Computed values

When the PdBaGe2 (11-20) surface (R-3m, #166) (slab thickness = 6.4 Å) is calculated with PET-OMAD-S (machine-learned potential), the surface energy is 0.74 J/m².

When the ordered Hg0.5Zn0.5Te (100) surface (Pna21, #33) (slab thickness = 3.8 Å) is calculated with r2SCAN, the surface energy is 0.18 J/m².

When the Al2NiIr2Ru3 (110) surface (P4/mmm, #123) (slab thickness = 9.6 Å) is calculated with HSE06 (remark: doubtful: it includes the strain energy of another functional's geometry), the surface energy is 2.82 J/m².

We ran MACE-MPA-0 (machine-learned potential) on the SnCoFeTi (110) surface (F-43m, #216) (slab thickness = 8.5 Å) and found that its surface energy is 1.80 J/m².

When the Mo8W3Nb (010) surface (Cmmm, #65) (slab thickness = 14.1 Å) is calculated with PET-OMAD-S (machine-learned potential), the surface energy is 3.77 J/m².

We ran r2SCAN on the In4Ag2PdLa (10-10) surface (R-3m, #166) (slab thickness = 4.0 Å) and found that its surface energy is 0.94 J/m².

We ran PBEsol on the Mo4W2Ta2Ti (100) surface (C2/m, #12) (slab thickness = 6.4 Å) and found that its surface energy is 3.47 J/m².

We ran r2SCAN on the Au2Pd8Te (100) surface (C2/m, #12) (slab thickness = 6.9 Å) and found that its surface energy is 1.58 J/m².

We ran r2SCAN+D3(BJ)+SOC on the (11-20) surface of HfAuZn4 (P6/mmm) (6.4 Å film) (remark: doubtful: it includes the strain energy of another functional's geometry) and found that its surface energy is 1.70 J/m².

We ran r2SCAN+D4 on the (100) surface of Cd2ZnS2Te (Imm2) (6.2 Å film) (remark: doubtful: the cells may differ in a second way, such as a distortion that only some of them made, so their differences needn't come from the stated change) and found that its surface energy is 0.46 J/m².

When the Zn2AgSc4Mg (11-20) surface (R-3m, #166) (slab thickness = 4.8 Å) is calculated with MACE-MPA-0 (machine-learned potential), the surface energy is 1.08 J/m².

When the MoTa8 (100) surface (I4/mmm, #139) (slab thickness = 14.7 Å) is calculated with PET-MAD-S 1.6 (machine-learned potential), the surface energy is 2.80 J/m².

When the (100) surface of ZrMoSi (Pnma) (13.9 Å film) is calculated with HSE06 (remark: doubtful: it includes the strain energy of another functional's geometry), the surface energy is 3.13 J/m².

We ran PBEsol on the Sc5Si3 (101) surface (I4/mcm, #140) (slab thickness = 11.9 Å) and found that its surface energy is 1.45 J/m².

We ran LDA on the In3Pt2 (10-10) surface (P-3m1, #164) (slab thickness = 3.9 Å) (remark: doubtful: it includes the strain energy of another functional's geometry) and found that its surface energy is 1.59 J/m².

We ran CHGNet 0.3.0 (machine-learned potential) on the FeSrO2Cl (100) surface (C2/m, #12) (slab thickness = 9.5 Å) (remark: not the ground state) and found that its surface energy is 0.56 J/m².

When the (100) surface of CaIrCoSi2 (I-4m2) (5.9 Å film) is calculated with r2SCAN, the surface energy is 1.94 J/m².

We ran PBEsol+U on a (110) slab of potassium hexafluoronickelate(IV) (K2NiF6) (Fm-3m, #225) (slab thickness = 5.7 Å) and found that its surface energy is 0.24 J/m².

We ran r2SCAN on the Cu2LaF6 (010) surface (C2/m, #12) (slab thickness = 6.1 Å) and found that its surface energy is 0.46 J/m².

When the (11-20) surface of CdZn2Se2Te (P3m1) (4.2 Å film) is calculated with rev-vdW-DF2 (remark: doubtful: it includes the strain energy of another functional's geometry), the surface energy is 0.33 J/m².

We ran HSE06 on the NbTiO4 (110) surface (I41md, #109) (slab thickness = 9.4 Å) (remark: doubtful: it includes the strain energy of another functional's geometry) and found that its surface energy is 0.43 J/m².

When the Fe4RuZr5 (101) surface (P4/mmm, #123) (slab thickness = 6.2 Å) is calculated with HSE06 (remark: doubtful: it includes the strain energy of another functional's geometry), the surface energy is 1.91 J/m².

When the ZnCuLuAs2 (11-20) surface (P3m1, #156) (slab thickness = 4.0 Å) is calculated with r2SCAN, the surface energy is 0.77 J/m².

When the (10-10) surface of Sc2AuAl3 (P63/mmc) (13.9 Å film) is calculated with r2SCAN, the surface energy is 1.38 J/m².

We ran r2SCAN on the ordered Hg0.75Zn0.25S (010) surface (Cm, #8) (slab thickness = 6.1 Å) and found that its surface energy is 0.32 J/m².

When the CuHfGe2 (100) surface (P4/nmm, #129) (slab thickness = 3.8 Å) is calculated with vdW-DF-cx (remark: doubtful: it includes the strain energy of another functional's geometry), the surface energy is 1.74 J/m².

When the Cd2OTe (110) surface (I-42d, #122) (slab thickness = 4.1 Å) is calculated with r2SCAN+rVV10, the surface energy is 0.41 J/m².

When the AlZnMg3 (100) surface (C2/m, #12) (slab thickness = 10.4 Å) is calculated with OFR2 (remark: doubtful: it includes the strain energy of another functional's geometry), the surface energy is 0.69 J/m².

We ran PBEsol on the CaSr4Ba7 (10-10) surface (P-3m1, #164) (slab thickness = 17.5 Å) and found that its surface energy is 0.45 J/m².

We ran SevenNet-0 (machine-learned potential) on the (100) surface of Pd3InSn (C2/m) (9.7 Å film) and found that its surface energy is 0.72 J/m².

When the Pt2Ru (001) surface (I4/mmm, #139) (slab thickness = 5.8 Å) is calculated with rev-vdW-DF2 (remark: doubtful: it includes the strain energy of another functional's geometry), the surface energy is 2.03 J/m².

We ran HISS on the MoTaHf2Si2 (010) surface (Pmc21, #26) (slab thickness = 16.5 Å) (remark: doubtful: it includes the strain energy of another functional's geometry) and found that its surface energy is 2.94 J/m².